According to LDA, CdHgS2 (Cmmm) (remark: doubtful: it includes the strain energy of another functional's geometry) has an E_mix (ref. HgS and CdS, both P42/mnm) of 5.556 meV per atom.